{"formula": "CoPtNiAl", "sg": "R3m", "case": "(11-20) surface, 5.4 Å film", "xc": "HSE06 hybrid DFT", "remark": "doubtful", "WF [eV]": 4.35}